crystal & case & functional & remark & result \\
\hline
gaseous CoCl2(AsH3)⁻ & triplet, in loosely held pieces, anion of: (arsine)dichlorocobalt & ωB97X-D3(BJ) & - & shortest Co-Cl distance 2.175 Å; Co-As distance 3.775 Å \\
bare rutile SnO2(110) & O atom (in C5H7O2; bonded to C, and to Sn of the surface; one of 2 alike) of reacted acetylacetone (enol) (split into C5H7O2 (on Sn) and H (on O)), coverage 0.78 per nm² & PBEsol ΔSCF on r²SCAN+rVV10 geometries & not checked against measurements; other products may be lower & core-level O 1s binding-energy shift (relative to O bonded to C in gaseous Hacac) 0.28 eV \\
amorphous SiO2 with 4.1 OH per nm² & band of the O-H stretch of hydrogen-bonded OH bonded to Hf and Si (one mode per cell) at the reacting site before the step O-H* + O-HfI3* → (O)2HfI2* + HI (earlier: HfI4 binds at O-H and loses I as HI), 1.5 nm² cell & rev-vdW-DF2 & not checked against measurements; one small patch, and a learned potential made the glass & infrared intensity (per cell, field normal to the surface) 130 km/mol \\
reaction Rh(Me-amd)(CO)2* → Rh(Me-amd)(CO)* + CO* on Rh(111) precovered with 10.2 Si per nm² & 1.57 nm² cell, Me-amd: N,N'-dimethylacetamidinate & optB88-vdW//rev-vdW-DF2 & the same calculation in rev-vdW-DF2 missed its lab check on clean surfaces' barriers; the surface itself rearranges; the barrier may be too high, as the path starts above the reactants' lowest state & activation barrier from the adsorbed reactant 0.95 eV \\